Relaxed structures from a DFT study of the etch step (*P)2(*PBr)GaBr → the surface without it + GaBr(g) (GaBr leaving; once the site has reacted with 1 Br2) on bare GaP(110)

They can include metastable forms and reference structures, such as a clean host or a free molecule. Learned potentials proposed many of the starting structures, and made any amorphous part.

A slab (30 Ga and 30 P atoms), relaxed in r2SCAN+rVV10 with the first 24 atoms held:
60
Lattice="11.5331 0 0 0 10.8735 0 0 0 22.5" pbc="T T F"
P 1.923 1.507 6
P 5.767 1.509 6
P 9.61 1.507 6
P 1.922 6.945 6.001
P 5.767 6.945 6
P 9.611 6.945 6.001
Ga 0 0.376 6.609
Ga 3.845 0.375 6.609
Ga 7.688 0.375 6.609
Ga 0 5.812 6.609
Ga 3.845 5.813 6.609
Ga 7.689 5.813 6.609
Ga 1.923 2.694 8.055
Ga 5.767 2.695 8.055
Ga 9.611 2.694 8.055
P 0 4.058 8.123
P 3.844 4.06 8.124
P 7.689 4.06 8.124
Ga 1.922 8.131 8.055
Ga 5.767 8.131 8.055
Ga 9.611 8.131 8.055
P 0 9.496 8.125
P 3.844 9.496 8.125
P 7.689 9.496 8.125
Ga 0 0.002 10.047
Ga 3.845 0.002 10.047
Ga 7.689 0.002 10.047
P 1.922 1.382 10.046
P 5.766 1.382 10.046
P 9.611 1.382 10.046
Ga 0 5.437 10.046
Ga 3.845 5.439 10.047
Ga 7.688 5.439 10.047
P 1.922 6.818 10.046
P 5.766 6.818 10.046
P 9.611 6.818 10.046
Ga 1.922 2.695 12.036
Ga 5.766 2.695 12.037
Ga 9.611 2.695 12.036
P 0 4.059 11.969
P 3.844 4.059 11.969
P 7.689 4.059 11.969
Ga 1.922 8.132 12.036
Ga 5.767 8.131 12.037
Ga 9.611 8.132 12.036
P 0 9.496 11.969
P 3.845 9.495 11.969
P 7.689 9.496 11.969
Ga 0 0.375 13.487
Ga 3.844 0.374 13.486
Ga 7.689 0.374 13.487
Ga -0.001 5.812 13.486
Ga 3.843 5.811 13.487
Ga 7.688 5.811 13.486
P 1.922 1.508 14.092
P 5.766 1.508 14.093
P 9.611 1.509 14.093
P 1.922 6.945 14.093
P 5.766 6.945 14.092
P 9.61 6.945 14.092

A slab (2 Br, 30 Ga and 30 P atoms), relaxed in r2SCAN+rVV10 with the first 24 atoms held:
62
Lattice="11.5331 0 0 0 10.8735 0 0 0 22.5" pbc="T T F"
P 1.923 1.507 6
P 5.767 1.509 6
P 9.61 1.507 6
P 1.922 6.945 6.001
P 5.767 6.945 6
P 9.611 6.945 6.001
Ga 0 0.376 6.609
Ga 3.845 0.375 6.609
Ga 7.688 0.375 6.609
Ga 0 5.812 6.609
Ga 3.845 5.813 6.609
Ga 7.689 5.813 6.609
Ga 1.923 2.694 8.055
Ga 5.767 2.695 8.055
Ga 9.611 2.694 8.055
P 0 4.058 8.123
P 3.844 4.06 8.124
P 7.689 4.06 8.124
Ga 1.922 8.131 8.055
Ga 5.767 8.131 8.055
Ga 9.611 8.131 8.055
P 0 9.496 8.125
P 3.844 9.496 8.125
P 7.689 9.496 8.125
P 5.759 1.342 10.003
P 1.921 1.374 10.041
P 9.617 1.37 10.046
Ga 0.002 5.437 10.047
Ga 3.838 5.453 10.046
Ga 7.69 5.456 10.042
P 9.618 6.824 10.045
Ga 7.702 10.868 10.042
P 1.917 6.83 10.053
P 5.764 6.834 10.06
Ga 0.007 10.86 10.061
Ga 3.822 10.851 10.073
Ga 5.754 2.754 11.87
P 7.697 4.054 11.948
Ga 1.923 2.658 12.04
Ga 9.615 2.691 12.022
P 0.006 4.042 11.954
P 3.824 4.064 11.964
Ga 9.628 8.118 12.047
P 0.008 9.504 12.004
P 3.839 9.538 12.019
P 7.69 9.478 11.96
Ga 1.941 8.13 12.062
Ga 5.73 8.134 12.076
Ga 7.856 0.317 13.486
Ga 0.027 0.391 13.531
Ga 0.003 5.787 13.477
Ga 3.849 5.8 13.511
Ga 7.676 5.787 13.485
P 5.743 1.314 13.751
Ga 3.654 0.061 13.927
P 1.898 1.575 14.121
P 9.644 1.555 14.133
P 1.913 6.918 14.103
P 5.776 6.929 14.109
P 9.608 6.913 14.088
Br 5.881 2.798 15.416
Br 3.916 9.748 15.908

A slab (2 Br, 30 Ga and 30 P atoms), relaxed in r2SCAN+rVV10 with the first 24 atoms held:
62
Lattice="11.5331 0 0 0 10.8735 0 0 0 25" pbc="T T F"
P 1.923 1.507 6
P 5.767 1.509 6
P 9.61 1.507 6
P 1.922 6.945 6.001
P 5.767 6.945 6
P 9.611 6.945 6.001
Ga 0 0.376 6.609
Ga 3.845 0.375 6.609
Ga 7.688 0.375 6.609
Ga 0 5.812 6.609
Ga 3.845 5.813 6.609
Ga 7.689 5.813 6.609
Ga 1.923 2.694 8.055
Ga 5.767 2.695 8.055
Ga 9.611 2.694 8.055
P 0 4.058 8.123
P 3.844 4.06 8.124
P 7.689 4.06 8.124
Ga 1.922 8.131 8.055
Ga 5.767 8.131 8.055
Ga 9.611 8.131 8.055
P 0 9.496 8.125
P 3.844 9.496 8.125
P 7.689 9.496 8.125
P 5.76 1.341 10.002
P 1.921 1.374 10.041
P 9.617 1.37 10.046
Ga 0.002 5.437 10.047
Ga 3.838 5.453 10.046
Ga 7.69 5.456 10.042
P 9.618 6.824 10.045
Ga 7.703 10.868 10.042
P 1.917 6.83 10.053
P 5.764 6.834 10.06
Ga 0.008 10.861 10.061
Ga 3.822 10.852 10.073
Ga 5.754 2.753 11.87
P 7.697 4.054 11.948
Ga 1.924 2.658 12.04
Ga 9.616 2.691 12.022
P 0.006 4.042 11.954
P 3.824 4.063 11.964
Ga 9.629 8.118 12.048
P 0.009 9.504 12.004
P 3.84 9.538 12.019
P 7.691 9.478 11.961
Ga 1.942 8.13 12.063
Ga 5.731 8.135 12.076
Ga 7.857 0.318 13.487
Ga 0.028 0.391 13.531
Ga 0.004 5.787 13.477
Ga 3.85 5.8 13.511
Ga 7.677 5.787 13.485
P 5.744 1.314 13.752
Ga 3.655 0.061 13.928
P 1.899 1.575 14.121
P 9.645 1.555 14.133
P 1.914 6.918 14.103
P 5.777 6.929 14.109
P 9.609 6.913 14.088
Br 5.882 2.799 15.415
Br 3.915 9.747 15.908

A slab (1 Br, 29 Ga and 30 P atoms), relaxed in r2SCAN+rVV10 with the first 24 atoms held:
60
Lattice="11.5331 0 0 0 10.8735 0 0 0 25" pbc="T T F"
P 1.923 1.507 6
P 5.767 1.509 6
P 9.61 1.507 6
P 1.922 6.945 6.001
P 5.767 6.945 6
P 9.611 6.945 6.001
Ga 0 0.376 6.609
Ga 3.845 0.375 6.609
Ga 7.688 0.375 6.609
Ga 0 5.812 6.609
Ga 3.845 5.813 6.609
Ga 7.689 5.813 6.609
Ga 1.923 2.694 8.055
Ga 5.767 2.695 8.055
Ga 9.611 2.694 8.055
P 0 4.058 8.123
P 3.844 4.06 8.124
P 7.689 4.06 8.124
Ga 1.922 8.131 8.055
Ga 5.767 8.131 8.055
Ga 9.611 8.131 8.055
P 0 9.496 8.125
P 3.844 9.496 8.125
P 7.689 9.496 8.125
P 1.893 1.347 9.952
P 5.754 1.348 10.041
P 9.605 1.372 10.045
Ga 7.675 5.487 10.042
P 1.961 6.791 10.03
P 9.631 6.788 10.042
Ga 11.497 10.843 10.035
Ga 3.802 10.872 10.037
Ga 0.051 5.395 10.078
Ga 3.894 5.429 10.075
P 5.74 6.935 10.142
Ga 7.683 10.862 10.059
P 7.787 4.055 11.896
P 11.442 9.362 11.877
Ga 2.124 2.483 11.978
Ga 5.897 2.679 11.987
Ga 9.743 2.697 12.021
P 0.179 3.956 11.997
P 3.932 4.003 12.004
Ga 1.879 8.108 11.988
P 7.675 9.562 12.042
Ga 9.508 8.04 12.057
P 3.538 9.807 12.117
Ga 5.635 8.34 12.234
Ga 0.314 0.193 13.346
Ga 8.115 0.452 13.52
P 2.625 0.576 13.496
Ga 7.631 5.68 13.534
Ga 0.006 5.752 13.471
Ga 3.825 5.802 13.48
P 6.115 1.506 14.056
P 10.067 1.505 14.089
P 9.585 6.833 14.096
P 1.901 6.936 14.06
P 5.732 6.928 14.115
Br 6.836 3.316 15.287

A molecule (1 Br and 1 Ga atoms), relaxed in r2SCAN+rVV10:
2
pbc="F F F"
Ga -0.061 0.352 -1.122
Br 0.061 -0.352 1.122
